DFT results

Ge9 Sn1 (#82), +0.8% (001) biaxial strain; PET-MAD-S 1.6 (machine-learned potential); energy difference ΔE with respect to the unstrained lattice: 0.837 meV per atom; mean in-plane normal stress in the tension-positive convention: 0.707 GPa
B3 C5 U4 (#25), uniaxial ε_[100] = +3.6%, ε⊥ = 0; PET-MAD-S 1.6 (machine-learned potential); energy difference ΔE with respect to the unstrained lattice: 12.33 meV per atom; uniaxial stress σ (positive in tension): 9.370 GPa
Co4Ga3Sn (P4/mmm), +0.75% uniaxial strain along [100]; PET-OMAD-S (machine-learned potential); energy difference ΔE with respect to the unstrained lattice: 0.306 meV per atom; uniaxial stress σ (positive in tension): 0.988 GPa
Co1 Mo15 (#221), uniaxial ε_[111] = +1.5%, ε⊥ = 0; EAM (force field); energy difference ΔE with respect to the unstrained lattice: 4.070 meV per atom; uniaxial stress σ (positive in tension): 5.512 GPa
Al7 Ti3 (#12), -2.4% (001) biaxial strain; PET-OMAD-S (machine-learned potential); energy difference ΔE with respect to the unstrained lattice: 13.22 meV per atom; mean in-plane normal stress in the tension-positive convention: -5.973 GPa
Mg1 Se2 Te4 Zn5 (#156), uniaxial strain ε = +1.5% along [1-100]; PET-OMat-S (machine-learned potential); energy difference ΔE with respect to the unstrained lattice: 1.107 meV per atom; uniaxial stress σ (positive in tension): 0.824 GPa
Cu3 In2 Sb3 Sn1 (#8), uniaxial strain ε = -1.5% along [010]; PET-MAD-S 1.6 (machine-learned potential); energy difference ΔE with respect to the unstrained lattice: 0.224 meV per atom; uniaxial stress σ (positive in tension): -0.305 GPa
Li1 N3 (#166), strained +2.25% in shear between [0001] and [1-100]; SCAN+rVV10; energy difference ΔE with respect to the unstrained lattice: -0.379 meV per atom; shear stress τ: -0.798 GPa
Co2 Fe1 Pd3 (#25), uniaxial strain ε = -1.5% along [001]; EAM (force field); energy difference ΔE with respect to the unstrained lattice: 1.369 meV per atom; uniaxial stress σ (positive in tension): -2.276 GPa
Al2 Co3 (#123), +1% (001) biaxial strain; GGA-PBEsol; energy difference ΔE with respect to the unstrained lattice: 1.520 meV per atom; mean in-plane normal stress in the tension-positive convention: 1.862 GPa
Heusler MnCo2Ge, ε_biax = +3% in the (001) plane, all other strains zero; PET-OMat-S (machine-learned potential); energy difference ΔE with respect to the unstrained lattice: 26.71 meV per atom; mean in-plane normal stress in the tension-positive convention: 11.53 GPa
Na2NiO2 (Immm), -1.5% biaxial strain in the (100) plane; GGA-PBEsol; energy difference ΔE with respect to the unstrained lattice: 3.251 meV per atom; mean in-plane normal stress in the tension-positive convention: -2.692 GPa
Mo1 Pd1 (#51), ε_biax = +4.5% in the (100) plane, all other strains zero; EAM (force field); energy difference ΔE with respect to the unstrained lattice: 59.31 meV per atom; mean in-plane normal stress in the tension-positive convention: 12.30 GPa
Co7 Ti1 (#225), -2.25% (001) biaxial strain; SevenNet-0 (machine-learned potential); energy difference ΔE with respect to the unstrained lattice: 6.875 meV per atom; mean in-plane normal stress in the tension-positive convention: -4.657 GPa
δ-AuSn (#194), uniaxial strain ε = -1.5% along [0001]; LAK (remark: doubtful); energy difference ΔE with respect to the unstrained lattice: 1.464 meV per atom
Al4 Co2 Rh1 Ru1 (#139), +0.75% (001) biaxial strain; SevenNet-l3i5 (machine-learned potential); energy difference ΔE with respect to the unstrained lattice: 1.223 meV per atom; mean in-plane normal stress in the tension-positive convention: 2.045 GPa
Al4 In1 N2 P3 (#160), +2% (0001) biaxial strain; r²SCAN; energy difference ΔE with respect to the unstrained lattice: 9.094 meV per atom; mean in-plane normal stress in the tension-positive convention: 4.176 GPa
Ge1 Si8 Sn3 (#8), uniaxial strain ε = -2.25% along [001]; GFN1-xTB (tight binding); energy difference ΔE with respect to the unstrained lattice: 2.517 meV per atom; uniaxial stress σ (positive in tension): -1.470 GPa
Co5 Fe2 Ni1 (#139), uniaxial ε_[001] = -3%, ε⊥ = 0; EAM (force field); energy difference ΔE with respect to the unstrained lattice: 5.893 meV per atom; uniaxial stress σ (positive in tension): -5.777 GPa
Br1 O1 Sb1 (#129), +4.5% (001) biaxial strain; r2SCAN+D3(BJ); energy difference ΔE with respect to the unstrained lattice: 38.09 meV per atom; mean in-plane normal stress in the tension-positive convention: 6.540 GPa
C1 Ca2 Ni6 Sn1 (#166), ε_biax = +2.4% in the (0001) plane, all other strains zero; GGA-PBEsol; energy difference ΔE with respect to the unstrained lattice: 12.73 meV per atom; mean in-plane normal stress in the tension-positive convention: 5.400 GPa
Co1 Nb1 Ru3 Ta3 (#38), strained +1.5% in shear between [100] and [001]; PET-OMat-S (machine-learned potential); energy difference ΔE with respect to the unstrained lattice: 0.586 meV per atom; shear stress τ: 0.776 GPa
In2GaAlP4 (R3m), +0.8% biaxial strain in the (0001) plane; GFN1-xTB (tight binding); energy difference ΔE with respect to the unstrained lattice: 1.187 meV per atom; mean in-plane normal stress in the tension-positive convention: 1.018 GPa
Lu1 Nb1 Se4 (#15), -0.5% (001) biaxial strain; r²SCAN; energy difference ΔE with respect to the unstrained lattice: 0.469 meV per atom; mean in-plane normal stress in the tension-positive convention: -0.484 GPa
Ga3 In5 Se8 (#156), uniaxial strain ε = +1% along [11-20]; r2SCAN+D3(BJ); energy difference ΔE with respect to the unstrained lattice: 0.589 meV per atom; uniaxial stress σ (positive in tension): 0.686 GPa
Ge2 In2 O7 (#227), ε_biax = +1.5% in the (111) plane, all other strains zero; GGA-PBEsol; energy difference ΔE with respect to the unstrained lattice: 6.178 meV per atom; mean in-plane normal stress in the tension-positive convention: 6.470 GPa
α-As, uniaxial strain ε = +1.5% along [11-20]; HSE06+D3(BJ); energy difference ΔE with respect to the unstrained lattice: 1.695 meV per atom; uniaxial stress σ (positive in tension): 1.891 GPa
NiAl3 (Pmmm), -2.4% biaxial strain in the (010) plane, other dimensions held; EAM (force field); energy difference ΔE with respect to the unstrained lattice: 15.26 meV per atom; mean in-plane normal stress in the tension-positive convention: -8.022 GPa
Bi2 S3 (#56), ε_biax = +2.4% in the (001) plane, all other strains zero; r²SCAN; energy difference ΔE with respect to the unstrained lattice: 3.806 meV per atom; mean in-plane normal stress in the tension-positive convention: 0.849 GPa
Al1 Cu2 Rh2 Ti3 (#25), +1.6% (001) biaxial strain; MACE-MPA-0 (machine-learned potential); energy difference ΔE with respect to the unstrained lattice: 2.906 meV per atom; mean in-plane normal stress in the tension-positive convention: 1.954 GPa
FeB-type MnB, uniaxial ε_[010] = +1.5%, ε⊥ = 0; PET-OMat-S (machine-learned potential); energy difference ΔE with respect to the unstrained lattice: 3.719 meV per atom; uniaxial stress σ (positive in tension): 9.201 GPa
In1 Si1 Te3 (#162), ε_biax = +1% in the (0001) plane, all other strains zero; rev-vdW-DF2; energy difference ΔE with respect to the unstrained lattice: 1.734 meV per atom; mean in-plane normal stress in the tension-positive convention: 0.914 GPa